Simulation summary

crystal & symmetry & system & theory & remark & result \\
\hline
HfSi2GeO8 & Cmm2 & - & GGA-PBEsol & without LO-TO splitting & ω$_{max}$(Γ) 882 cm⁻¹ \\
Ga2STe2 & I41md & - & GGA-PBEsol & without LO-TO splitting & ω$_{max}$(Γ) 361 cm⁻¹ \\
Al$_{2}$Co$_{5}$La & #139 & - & SCAN & - & magnetic moment per atom 0.60 μB/atom \\
Ba2AlBiO6 & Fm-3m & - & GGA-PBEsol & - & speed of sound (longitudinal, polycrystalline) 5.897 km s⁻¹; polycrystalline transverse sound velocity 3.471 km s⁻¹; Debye temperature from elastic constants 483.1 K \\
NbSnK$_{2}$O$_{6}$ & #225 & - & MS0 & - & heat of formation -2.11 eV atom⁻¹ \\
TiS & P-6m2 & +2.25% shear strain between [1-100] and [0001] & HSE & without LO-TO splitting & ω$_{max}$(Γ) 403 cm⁻¹ \\
V$_{2}$HfS$_{3}$Se$_{3}$ & #156 & - & EV93 & - & mean density of states in a window of roughly ±0.2 eV centred on E$_{F}$ 0.370 states/eV per atom; spin polarization near the Fermi level 84.69 %; highest spin moment of any atom 1.254 Bohr magnetons \\
NiFe$_{2}$Mn & #139 & +1% biaxial strain in the (001) plane & GGA-PBEsol & doubtful & computed energy gap 0.00 eV \\